* CSe2 (P4_2/mnm): vdW-DF volume per atom 35.7 Å3/atom
* Ge2H12B2N2 (P21/c): LDA (remark: doubtful) harmonic average of the effective mass of holes over crystal directions 1.984 mₑ
* AgMnTe2 (Cm): r2SCAN N(E) within ~0.4 eV of EF 0.463 states/eV per atom, highest spin moment of any atom 4.076 μ_B
* MoO6Sc2 (I-42m): r2SCAN elastic modulus C33 264.0 GPa, elastic modulus C44 54.11 GPa, Poisson's ratio (Hill) 0.339, aggregate compressional wave velocity VP 7.422 km s⁻¹, transverse elastic wave velocity in the polycrystal 3.665 km s⁻¹, θD from elastic constants 532.0 K
* AlMgPt2 (P4/mmm): LDA (remark: doubtful: it includes the strain energy of another functional's geometry) formation energy -0.96 eV per atom
* BaHg4La2 (Immm): r2SCAN volume per atom 30.9 Å3/atom
* 87R-CSi (R3m), (0001) plane strained biaxially by +1.6%: r2SCAN+D4 (remark: doubtful: the result may have an error that comes from the set-up or the analysis) harmonic average of the effective mass of holes over crystal directions 0.573 mₑ; vs measured: unstrained CSi (4H, P63mc): hole mass = 1 m_e (density-of-states)
* V2Mn4GeSi (P4/mmm), P4/mmm order with 67% unlike pairs: MACE-MPA-0 (machine-learned potential) volume per atom 11.9 Å3/atom
* Na2ScBiSe2S2 (P2/m), +1.5% biaxial strain in the (001) plane, other dimensions held: LC-ωPBE calculated energy band gap 6.65 eV
* CuInTe2 (Pm): rev-vdW-DF2 average In-site bond length (8 nearest neighbors) 2.946 Å
* Al2As3Ga4Sb3 (P3m1), (0001) plane strained biaxially by +1.5%: N12-SX calculated lowest direct band-gap energy E_dir 0.310 eV
* AlBGaSb3 (Cm): HSE03 volume per atom 25.1 Å3/atom
* ScPt5As (P4/mmm): SCAN+rVV10 volume per atom 15.6 Å3/atom
* CoPtTi6 (I4/mmm), (001) plane strained biaxially by +1%: PBEsol volume per atom 15.3 Å3/atom
* ordered PdTe0.5Se1.5 (Pc): vdW-DF2 N(E) within ~0.4 eV of EF 0.578 states/eV per atom
* TlCoF3 (P4/mmm): r2SCAN density ρ 7.675 g/cc, average nearest-neighbor distance 2.220 Å, unit cell dimension a 4.091 Å, lattice constant c 4.141 Å, average Tl-site bond length (12 nearest neighbors) 2.905 Å
* Co4NiPt2Rh (P4/mmm): rVV10 N(E) within ~0.2 eV of EF 1.203 states/eV per atom, near-EF spin polarization -58.03 %, Hill-averaged shear modulus GH 99.46 GPa, Hill Young's modulus EH 256.8 GPa, elastic modulus C11 294.3 GPa, elastic modulus C12 173.5 GPa
* Mn3CoNi4 (P4/mmm): OFR2 calculated energy band gap 0.00 eV
* AsIr2S2Sb (P2_1), sheared by +4.5% between the [100] and [010] axes: r2SCAN calculated energy band gap 1.42 eV
* BCdH5 (C2/c), lattice parameters set to ZnBH5 values: PBEsol+D3 calculated lowest direct band-gap energy E_dir 2.711 eV
* Al4BaPbS8 (P422), (100) plane strained biaxially by -3%: PBEsol strain-induced change in total energy 13.61 meV atom⁻¹, average of the two in-plane principal stresses (tension taken as positive) -3.114 GPa
* Co6Cu2IrRu6 (Cm): PBEsol (remark: not the ground state) N(E) within ~0.4 eV of EF 1.341 states/eV per atom, near-EF spin polarization -12.22 %, highest spin moment of any atom 1.349 μ_B
* NbAl5 (R32): MACE-MPA-0 (machine-learned potential) (remark: without LO-TO splitting) highest-frequency Γ mode without LO–TO splitting 349 cm⁻¹
* MnNa3O4 (I-42m): PBEsol volume per atom 13.6 Å3/atom
* CoMoRu3Ti3 (P4mm), (100) plane strained biaxially by +2%: HSEsol magnetic moment 0.30 Bohr magnetons per atom
* ClHNiO (Cm), moments aligned ↑↑↓: BLYP highest spin moment of any atom 1.519 μ_B, energy relative to the FM-initialized state -8.119 meV per Ni atom
* BFeY (P4/nmm), +3% biaxial strain in (001), no Poisson relaxation: MACE-MPA-0 (machine-learned potential) strain-induced change in total energy 14.72 meV atom⁻¹, average of the two in-plane principal stresses (tension taken as positive) 4.780 GPa
* CaLaNi2Pb2 (P-3m1): MACE-MPA-0 (machine-learned potential) (remark: without LO-TO splitting) highest-frequency Γ mode without LO–TO splitting 179 cm⁻¹
* VRh8 (I4/mmm): r2SCAN+D3(BJ) calculated energy band gap 0.00 eV
* Nb2PdTe4 (C2/m): r2SCAN (remark: without LO-TO splitting) highest-frequency Γ mode without LO–TO splitting 240 cm⁻¹
* In3Pd4Sb (Cmmm), lattice parameters set to Au4In3Sb values: r2SCAN calculated energy band gap 0.00 eV
* Ca3MgC4N8 (R-3m): HSE06 elastic modulus C13 53.83 GPa, elastic modulus C33 237.5 GPa, elastic modulus C44 10.65 GPa, Poisson's ratio (Hill) 0.352